Computed values

r²SCAN+rVV10 predicts that a surface Hf atom (bonded to 6 O, and to P of the adsorbate; 1.8 Å below the adsorbate-free surface's top heavy atom) beside intact adsorbed PH3 on surface-hydroxylated m-HfO2(-111) (2.3 OH_t and 2.3 OH_br per nm²) (surface coverage 0.76 nm⁻²) has a minimum bond distance r_min(Hf–O) of 2.03 Å, a max. Hf-O bond distance of 2.24 Å and a surface–adsorbate Hf–P bond length of 2.88 Å.

HSE06-D3(BJ)//r²SCAN+rVV10 with a CCSD(T) cluster correction gives the etch step (*Ge)(*Si)SiH2 + H(g) → (*Ge)SiH3 + *Si• (H• breaking the Si-Si back bond; once the site has reacted with 1 H2) on (100) surface of Si0.5Ge0.5 in the 2×1 reconstruction with one H at each end of every dimer (at a site with one Si that starts bonded to H at 1.49, H at 1.49, Si at 2.35 and Ge at 2.39 Å, whose 2.35 Å bond breaks, 1.22 nm² cell) (remark: not checked against measurements; one random arrangement of the alloy) a ΔE_rxn from isolated reactants to product of -1.07 eV.

RPBE at r²SCAN's lattice predicts that the complex formed by an indium substitutional and the silicon self-interstitial in silicon-I (charge +1, C3v symmetry, atom: the defect's Si, with 1 In and 9 Si as neighbours) has a highest local vibrational mode (LVM) frequency with only this atom allowed to move (64-site supercell, single-k-point sampling) of 299 cm-1.

r²SCAN+rVV10 predicts that ZrO2 (polar orthorhombic, No. 29) doped with Al and Ta on 3.12% and 3.12% of the cation sites respectively (fully relaxed, single Zr30AlTaO64 SQS) has a volume/cation of 33.67 Å³ and a d_polar, anion average, referenced to fluorite sites of 0.270 Å.

scalar-relativistic Hartree-Fock predicts that an isolated pair of neutral Sn and W atoms (lowest electronic state found, relative to the separate atoms) (remark: not checked against measurements) has a V(r = 0.4 Å) of 8166.3 eV, a V(r = 0.45 Å) of 5634.3 eV, a V(r = 0.5 Å) of 4008.4 eV, a V(r = 0.6 Å) of 2186.9 eV, a V(r = 0.7 Å) of 1255.8 eV and a V(r = 0.8 Å) of 740.2 eV.

r²SCAN gives a silicon dopant on a gallium site in IGZO [#10] (Ga and Zn ordered in rows, charge +1, Cs symmetry, local vibrational mode: the highest of 4, mainly a stretch of O-Si) (remark: its lab check passed, but had no case like this) a harmonic vibrational frequency shift on substituting ³⁰Si for the defect's ²⁸Si of -12.3 cm-1 and a ¹⁶O → ¹⁸O isotope shift of the harmonic frequency for an O atom 1.64 Å from the defect Si atom of -23.6 cm-1.

r²SCAN with semicore states predicts that an In atom (bonded to 5 O at 2.04 to 2.20 Å) in amorphous indium gallium zinc oxide with an atomic ratio of In:Ga:Zn = 4:2:3 (pristine, quenched model 3) (remark: such values missed their lab check, which had only other elements; a learned potential made the glass) has a QCC C_Q for In-115 of -226 MHz.

ωB97M-V//ωB97X-D3(BJ) gives the gas-phase dissociation FeCl2(CO)4 → FeCl(CO)4 + Cl (remark: not checked against measurements; far from the other functionals; the double hybrid and the other functionals disagree) a ΔE_diss(0 K) of 2.76 eV.

r²SCAN predicts that an O atom (bonded to 3 In and 1 Zn; 3.88 Å from the defect) at interstitial H (charge -1; as a hydroxyl; nearest metals Zn at 2.3 Å, In at 2.4 Å, In at 2.7 Å, In at 2.8 Å and In at 3.0 Å) in amorphous In-Ga-Zn oxide (In:Ga:Zn = 3:1:2) (remark: such values missed their lab check; a learned potential made the glass; metals trap two of the electrons, and in HSE06 such forms are almost never as stable as charge +1; includes a lasting rearrangement of the glass) has a ¹⁷O quadrupolar coupling constant C_Q of -2.09 MHz and an electric-field-gradient (EFG) asymmetry η of 0.28.

HSE gives Mo-site Co in free-standing 2H-MoSe2 single layer (remark: a hybrid suits the metal reservoir poorly; a lower bound, as the guest's own compounds aren't counted; not checked against measurements) an E_form (neutral, Mo-rich, hcp Co reservoir) of 3.80 eV and an E_form (neutral, Se-rich, hcp Co reservoir) of 1.49 eV.

HSE06 on r²SCAN geometries predicts that Ca_Zn at the ISF on the (111) plane in zinc telluride [#216] (q = 0) (remark: not checked against measurements) has an E_seg at the site nearest the fault plane, negative for binding of -0.087 eV.

scalar-relativistic MP2 predicts that an isolated pair of neutral Be and Lu atoms (lowest electronic state found, relative to the separate atoms) (remark: not checked against measurements) has a V(r = 1 Å) of 38.40 eV, a V(r = 1.1 Å) of 25.04 eV, a V(r = 1.2 Å) of 16.92 eV, a V(r = 1.8 Å) of 2.325 eV, a V(r = 2 Å) of 0.845 eV and a V(r = 2.2 Å) of 0.265 eV.

HSE06-D3(BJ)//r²SCAN+rVV10 predicts that the reaction Al(C2H5)2* + F* → Al vacancy + AlF(C2H5)2(g) at a top Al atom (originally bonded to 3 O and 3 F) on fluorinated α-Al2O3 (0001) surface with an F coverage of 15.3 nm⁻² (A = 1.37 nm² per surface cell) (remark: not checked against measurements) has an energy change on desorption of the etch product of 1.97 eV.

LDA on r²SCAN+rVV10 geometries predicts that a shorted capacitor of polar (Pca21) Hf0.5Zr0.5O2 (001) between W(110) electrodes (8 cation planes thick, ordered alloy, bcc W strained to fit the film, abrupt single-domain model, polarization counted from cubic fluorite, with La in place of all the outermost cations and 1/2 O removed for each outermost cation at its top interface, at the top electrode) (remark: the same calculation in r2SCAN+rVV10 missed its lab check; includes any change in the interface's bonding) has a change in electron Schottky barrier height on polarization reversal (P away from minus toward the electrode) of 0.65 eV.

PBE0-D3(BJ) gives the gas-phase reaction WCl5 → WCl4 + Cl (remark: spin-orbit coupling is treated only roughly) an enthalpy of bond dissociation at 298 K of 268.1 kJ/mol and a ΔrS(298 K, 1 bar) of 138 J/(mol K).

RPBE gives a copper dopant on a ruthenium site in CsCl-type ruthenium aluminide (remark: not checked against measurements) an elastic dipole P, with P_ij = P δ_ij (positive for expansion of the host) of -0.4 eV.

r²SCAN predicts that the Σ49 (9-14)[11-2] symmetric tilt grain boundary in fcc Ir (remark: this method missed its lab check) has a grain boundary energy of 1.928 J/m^2 and an excess volume per area, ΔV/A of 0.42 Å.

PBEsol + non-self-consistent spin-orbit coupling on rescaled r²SCAN geometries gives an unsupported 0.7-nm-thick nanosheet with (110) faces, made of tantalum [#229] (3-atomic-layer slab, ordered Cl adsorption on the top side at a coverage of 6.5 × 10¹⁴ atoms/cm², conduction along [1-1-1] at 300 K) (remark: not checked against measurements) a ballistic-limit G/W (chemical potential shift Δμ = -0.2 eV) of 9.25 G₀/nm, a ballistic-limit G/W (chemical potential shift Δμ = -0.1 eV) of 8.86 G₀/nm, a ballistic-limit G/W (chemical potential shift Δμ = +0.1 eV) of 8.86 G₀/nm and a ballistic-limit G/W (chemical potential shift Δμ = +0.2 eV) of 9.20 G₀/nm.

harmonic transition-state theory on RPBE//rev-vdW-DF2 gives the reaction CO2* → CO* + O* on Mo(110) precovered with 6.2 O per nm² (1.12 nm² cell) (remark: the layer rearranges into a higher form than its reference, and a lower one may exist) a log10 of the forward rate constant in s⁻¹ at 200 °C of 10.6, a log10 of the forward rate constant in s⁻¹ at 300 °C of 11.1, a log10 of the forward rate constant in s⁻¹ at 400 °C of 11.5 and a log10 k_b (s⁻¹ per site, unit coverages) at 300 °C of -3.8.

r²SCAN+rVV10 predicts that an F atom (in ClF; bonded to Cl, and to Zr of the surface) of reacted ClF3 (split into ClF (on O and Zr) and 2 × F (on Zr)) on ZrO2(-111) (monoclinic, clean surface) (surface coverage 0.75 nm⁻²) (remark: other products may be lower) has a bonded F–Cl distance of 1.73 Å, a F(adsorbate)-Zr(surface) bond distance of 2.54 Å and a vertical distance above the highest heavy atom of the adsorbate-free surface of 1.3 Å.

r²SCAN gives Al-Ta divacancy in Al3Ta [I4/mmm] (D022 structure) (remark: not checked against measurements; a lower path may exist) a migration volume in the basal plane of 2.4 Å³, an in-plane attempt frequency ν* (Vineyard), basal plane of 63 THz and an unstable-mode frequency (magnitude) at the saddle point for a jump in the ab plane of 1.9 THz.

r²SCAN on r²SCAN+rVV10 geometries predicts that intact adsorbed imidazole on clean W(110) (surface coverage 0.88 nm⁻²) has a Φ (with adsorbate) of 3.97 eV.

r²SCAN+rVV10 predicts that the reaction TiCl4 → TiCl3* + Cl* at a full inhibitor layer of acetic acid (bound by AcOH → C2H3O2* + ½ H2; 7.6 per nm²) on clean Ru(0001) (slab cell with a surface area of 1.57 nm²) (remark: the inhibitors move aside, over an unknown barrier) has a reacting Ti-Cl distance at the transition state of 2.91 Å and a reacting Cl-Ru distance at the transition state of 2.62 Å.

GGA-PBEsol gives Sb on Zr's site in rock-salt ZrN [Fm-3m] (remark: not checked against measurements) a change in defect formation energy at -1.5% volumetric strain under hydrostatic deformation of 133 meV, a change in defect formation energy at +1.5% volumetric strain under hydrostatic deformation of -134 meV, a formation energy relative to the unstrained crystal at -2% biaxial strain in the (001) plane of 280 meV, a formation energy relative to the unstrained crystal at +2% biaxial strain in the (001) plane of -292 meV, a formation energy change ΔE_form (uniaxial stress ∥ [100], -1% strain) of 59 meV and a formation energy change ΔE_form (uniaxial stress ∥ [100], +1% strain) of -61 meV.

r²SCAN+rVV10//rev-vdW-DF2 gives the SiI3/TiSi2(021) adsorption system (C49 phase, Si outermost layer, axes ordered a < c < b) (remark: the same calculation in rev-vdW-DF2 missed its lab check; the surface itself rearranges; an adsorbate has partly split; some starts fell apart, so it may be short-lived) a reaction energy to form it from the gases HI, SiH4 and H2 of -3.30 eV.

r²SCAN-D4//ωB97X-D3(BJ) predicts that the gas-phase ion-pair formation e⁻ + nBuSH → nBu⁺ (rearranged) + SH⁻ + e⁻ (parent molecule: 1-butanethiol) (remark: not checked against measurements) has a 0 K thermochemical limit for the reaction of 7.79 eV.

r²SCAN predicts that an O atom (bonded to 1 In and 2 Zn; 1.82 Å from the defect) at interstitial H (charge -1; as a hydroxyl; nearest metals Zn at 2.5 Å, In at 2.6 Å, In at 2.6 Å, Zn at 2.9 Å and Ga at 3.0 Å) in amorphous indium gallium zinc oxide with an atomic ratio of In:Ga:Zn = 2:2:1 (remark: such values missed their lab check; a learned potential made the glass; metals trap two of the electrons, and in HSE06 such forms are almost never as stable as charge +1; includes a lasting rearrangement of the glass) has a ¹⁷O quadrupolar coupling constant C_Q of 4.23 MHz and an electric-field-gradient (EFG) asymmetry η of 0.38.

r²SCAN gives the bcc Mo(110) / Zr-terminated CrB-type ZrSi(010) junction (bottom-up, matched 12:6 in-plane cells, ≤ 1.7% lattice strain, aligned close-packed directions) (remark: an idealized interface) an interplanar distance across the Mo/ZrSi interface (Mo lower, ZrSi upper) of 2.45 Å, a shortest Mo-Si distance between the lower Mo and the upper ZrSi of 2.54 Å and a shortest Mo-Zr distance between the lower Mo and the upper ZrSi of 2.67 Å.

r²SCAN-D4//ωB97X-D3(BJ) gives the gas-phase ion-pair formation e⁻ + pyrrole → C4H4N⁺ (SMILES C1=C[N]C=C1) + H⁻ + e⁻ (remark: not checked against measurements; a ground state's spin is unsure) a 0 K thermochemical limit for the reaction of 12.58 eV.

PBE0-D3(BJ)/SMD//B3LYP-D4 gives aqueous-phase Si–O hydrolysis of Si(OH)3-OGe(OH)3, a cluster mimicking the oxide on SiGe, with H3O⁺ as the acid (with 3 extra explicit water molecules and 1 M etchant, via an associative route) (remark: this method missed its lab check; probably too high, as the hydronium must stay beside the bond) a Gibbs free energy of activation ΔG‡ at 25 °C for the greatest climb from the reactants or any previously reached minimum of 85.5 kJ/mol and a log10 k (Eyring, per bond, k in s⁻¹, 25 °C, 1 M etchant) of -2.2.

DD-RSH-CAM predicts that a chromium dopant on a germanium site in ordered Ge0.25Si0.75 [#115] (atomically ordered alloy) (remark: may be too deep; this method missed its lab check on levels) has a ZPL (h⁺ capture at q = -1) of 0.61 eV, a Franck–Condon shift for hole capture at charge -1 of 0.15 eV, an average phonon energy for hole capture in charge state -1 of 29 meV, a lower bound on the HR factor for hole capture at charge -1 of 5.0, a classical barrier for nonradiative hole capture in charge state -1 of 0.37 eV and a peak photon energy emitted if hole capture by the -1 charge state is radiative of 0.46 eV.

r²SCAN-D4/SMD//B3LYP-D4 gives the aqueous cleavage of the Si-Ge bond of SiH2(GeH3)-GeH3 (a cluster model of SiGe) by water (3 further explicit waters, in pure water, associative path) (remark: this method missed its lab check; the change with temperature is unreliable; ωB97M-V's barriers for Ge and SiGe are far above those from measured etch rates) a base-10 logarithm of the per-bond Eyring rate (s⁻¹) in neat water at 80 °C of -4.5 and a base-10 logarithm of the per-bond Eyring rate (s⁻¹) in neat water at 160 °C of -2.8.